formula	space group	functional	remark	formation enthalpy [eV per atom]	expt.
WMoN2	Pmm2	RPBE	-	-0.24	-
MgYAuCd	F-43m, no. 216	DFT-PBE	-	-0.55	-
LaYSc2O6	P4/mmm	revPBE	doubtful: it includes the strain energy of another functional's geometry	-3.14	-
KBiSn2O6	Amm2, no. 38	SevenNet-l3i5 (machine-learned potential)	-	-1.51	-
VSnS3Se	P3m1, no. 156	DFT-PBE	doubtful: it includes the strain energy of another functional's geometry	-0.49	-
Ag2In	R-3m	PET-OMAD-S (machine-learned potential)	-	0.03	-
Ge2Sb2Se5	Cm, no. 8	rev-vdW-DF2	-	-0.22	-
CsRb3Cl2Br2	I4/mmm	DFT-PBE	-	-1.90	-
CrZn2Te3	Imm2	DFT-PBE	-	-0.23	-
Pb2LaTaO6	P4/mmm, no. 123	MACE-MPA-0 (machine-learned potential)	-	-2.16	-
ThFe4Al8	I4/mmm, no. 139	PET-OMat-S (machine-learned potential)	-	-0.41	-
FeCoPtNi	Pmm2	DFT-r2SCAN	doubtful: it includes the strain energy of another functional's geometry	-0.11	-
Ga5AlN6	Cm, no. 8	DFT-PBEsol	-	-0.77	-
Ca2ScTaO6	I4/m	MACE-MPA-0 (machine-learned potential)	-	-3.33	-
La2Ru3Fe3Si4	P2/m, no. 10	MACE-MPA-0 (machine-learned potential)	-	-0.55	-
TaW3S8	Pmm2	DFT-r2SCAN	doubtful: it includes the strain energy of another functional's geometry	-0.96	-
tungsten triselenide	P-42_1m, no. 113	SCAN	doubtful: it includes the strain energy of another functional's geometry	0.05	-
indium(I) sulfide	Pn-3m, no. 224	PBE+D3	doubtful: it includes the strain energy of another functional's geometry	0.33	-
Ir6PtNi	P-6m2, no. 187	DFT-r2SCAN	doubtful: it includes the strain energy of another functional's geometry	0.17	-
ordered SnS0.25Se0.75	Pm, no. 6	rev-vdW-DF2	-	-0.50	-
La2Mg17	R-3m, no. 166	DFT-r2SCAN	-	-0.09	-
CoSbS2Te2	P-6m2, no. 187	DFT-r2SCAN	doubtful: it includes the strain energy of another functional's geometry	0.14	-
SrZrB4C4	P4/m, no. 83	revPBE	doubtful: it includes the strain energy of another functional's geometry	-0.29	-
Co2NiCu	I4/mmm, no. 139	DFT-PBEsol	-	0.11	-
ordered GaSe0.5S0.5	P6_3mc, no. 186	PET-OMat-S+D3(BJ) (machine-learned potential)	-	-0.63	-
LaTi2TaO8	I-4m2, no. 119	DFT-PBEsol	-	-3.06	-
Y2ScBN4	Cm, no. 8	DFT-PBEsol	-	-1.28	-
AgInSe2	P4/mmm	PET-OMat-S (machine-learned potential)	-	-0.28	AgInSe2 (I-42d): formation enthalpy -241.8 kJ/mol
K2WOF4	Cmcm, no. 63	DFT-r2SCAN	-	-2.51	-
AgTaP2	R-3m, no. 166	TPSS	doubtful: it includes the strain energy of another functional's geometry	-0.12	-
HfGeSi4N8	Pm, no. 6	r²SCAN+rVV10	doubtful: it includes the strain energy of another functional's geometry	-1.11	-
Mo6BC3	Amm2, no. 38	r²SCAN+rVV10+SOC	-	0.09	-